Simulation summary

According to DFT-r2SCAN, the Tl3Cd2I7(010) surface (Pbam) (22.1-Å-thick slab) has an E_vac − E_VBM of 5.88 eV.

According to DFT-PBEsol, the InP(001) surface (P42/mnm) (18.7-Å-thick slab) has an E_vac − E_VBM of 5.15 eV. Experiment gives InP (phase not stated) an ionisation energy of 5.69 eV (photothreshold).

At the DFT-HSE06 level, the SrMgZn2F8(100) surface (Cmmm) (10.1-Å-thick slab) shows an E_vac − E_VBM of 9.78 eV.

At the DFT-r2SCAN level, a two-dimensional structure of ZrSn2Se6 (R-3) (1-layer slab) shows an E_vac − E_VBM of 6.42 eV.

At the DFT-HSE06 level, the (001) surface of BaTiO3 (P21/m) (18.9 Å film) shows an E_vac − E_VBM of 6.16 eV.

At the HSEsol+SOC level, the RbMgIrCl6(11-20) surface (P312) (12.5-Å-thick slab) shows an E_vac − E_VBM of 7.01 eV.

At the DFT-PBEsol level, the BaCF(010) surface (C2/m) (10.8-Å-thick slab) (remark: doubtful: the cell isn't fully relaxed) shows an E_vac − E_VBM of 4.00 eV.

At the DFT-PBEsol level, the Li3As(0001) surface (P63/mmc) (7.8-Å-thick slab) shows an E_vac − E_VBM of 2.97 eV.